Computed values

crystal, symmetry, system, functional, remark, result
InGaSe2, P3m1, +1.5% shear strain between [11-20] and [0001], r2SCAN+D3(BJ), -, E_strain 0.173 meV/atom; shear stress component 0.136 GPa
monoclinic ordered Mg0.25Hg0.75S0.5Te0.5, No. 6, "+1.6% biaxial strain in (001), no Poisson relaxation", DFT (r2SCAN), -, E_strain 4.618 meV/atom; avg. in-plane stress (+ = tension) 1.490 GPa
rhombohedral ordered Cd0.75Hg0.25S0.5Se0.5, No. 160, -, DFT (r2SCAN), without LO-TO splitting, top zone-centre optical mode 284 1/cm
monoclinic BiInO4, No. 13, -, DFT-PBEsol, without LO-TO splitting, top zone-centre optical mode 638 1/cm
monoclinic Si, No. 12, +1% uniaxial strain parallel to [100], DFT (r2SCAN), -, E_strain 0.843 meV/atom; uniaxial tensile stress (negative in compression) 1.299 GPa
tetragonal ordered ZnCuAs0.75P0.25, No. 107, -, hybrid DFT (HSE06), -, theoretical band gap E_g 0.00 eV
monoclinic Zn2SnTl2Te4, No. 12, -, DFT (LDA), doubtful: the gap is so narrow that the bands may be inverted, CBM effective mass 0.18 m0
orthorhombic Nb2HfC2, No. 71, -, DFT (r2SCAN), without LO-TO splitting, top zone-centre optical mode 635 1/cm